DFT results

harmonic transition-state theory on RPBE//rev-vdW-DF2 predicts that the reaction Ru(acac)2(CO)2* → Ru(CH3C(O)CHC(CH2)O)(acac)(CO)2* + H* on Ru(10-11) (acac: acetylacetonate) (remark: close to its periodic image, so may depend on the cell's size) has a log10(k$_{1}$/s⁻¹), forward step, T = 200 °C of 11.6, a log10(k$_{1}$/s⁻¹), forward step, T = 300 °C of 11.8, a log10(k$_{1}$/s⁻¹), forward step, T = 400 °C of 11.9, a base-10 logarithm of the per-site reverse rate constant in s⁻¹ at 300 °C and unit coverages of -1.8 and a log10 of the reactive uptake coefficient per gas-surface collision at T = 300 °C of -7.3.
rev-vdW-DF2//r²SCAN+rVV10 predicts that atomic N adsorbed on GaN(10-10), with one F on each top Ga and one H on each top N (coverage 1.01 per nm², reacted: NH (with H from the surface, on Ga and N)) (remark: not checked against measurements; other products may be lower) has an E$_{ads}$ for reactive adsorption from the gas phase (negative if exothermic) of -2.24 eV.
rev-vdW-DF2 gives the splitting of surface-bound HCOOH into surface-bound COOH and H on the rhodium (111) surface already carrying 1.9 cyclopentadienyl ligands per square nanometer (supercell area of 1.57 nm²) a C-H bond length in the transition state (breaking bond) of 1.19 angstrom, a magnitude of the imaginary frequency at the transition state in the rigid-slab approximation of 206 cm⁻¹, a Bader charge on the adsorbate in the transition state (net) of -0.33 e and a zero-point energy correction to the forward activation energy of -0.06 eV.
ωB97M-V/SMD//B3LYP-D4 gives the aqueous cleavage of the Si-Si bond of SiF3-Si(SiH3)(GeH3)2 (a cluster model of SiGe) by HF2⁻ (3 further explicit waters, etchant at 1 mol/L, associative path) (remark: this method missed its lab check) a free energy of the fourth TS referenced to the isolated reactants, Si-O forming, H transferred, T = 25 °C of 16.1 kJ mol⁻¹, a ΔG(I4) relative to reactants at infinite separation, bond broken, new group on the center, 25 °C of 1.0 kJ mol⁻¹, a G(TS5) − G(separated reactants) at 25 °C for the step with 2 H transfers of 17.8 kJ mol⁻¹ and a ΔG$_{PC}$ relative to isolated reactants (T = 25 °C) of -140.8 kJ mol⁻¹.